{"formula": "Ag1 F8 K1 Pd2", "sg": "P2/m", "xc": "r²SCAN", "formation energy per atom [eV/atom]": -1.70}
{"formula": "C₁₃H₁₆AgBrN₂", "sg": "P1̄", "xc": "r2SCAN+rVV10", "modulus of elasticity in shear [GPa]": 4.3, "elastic modulus [GPa]": 11.4, "Poisson ratio (ν)": 0.31, "theoretical density [g/cc]": 1.93, "bulk modulus [GPa]": 9.0, "universal elastic anisotropy index": 3.3}